Crystal  Case  Theory  Remark  Kinetic energy of the OH along the normal (at 4.75 fs) [eV]  Kinetic energy of the OH along the normal (at 9.24 fs) [eV]  Kinetic energy of the OH along the normal (at 15.04 fs) [eV]  Kinetic energy of the OH along the normal (at 21.6 fs) [eV]  Kinetic energy of the OH along the normal (at 29.87 fs) [eV]  Kinetic energy of the OH along the normal (at 40.35 fs) [eV]
rearranged form of amorphous HfO2 with F, then modified (added HF: 0.8 per nm²)  recoil ejection of OH from the surface, kick along the outward normal to the group OH as a whole, which has 2 O-Hf bonds to the surface and whose O lies 2.52 Å below the highest atom, 1.19 nm² cell at 0 K, one trajectory after a recoil of 11.13 eV  r²SCAN molecular dynamics  a learned potential made the glass  10.49  9.09  6.56  4.08  2.57  1.81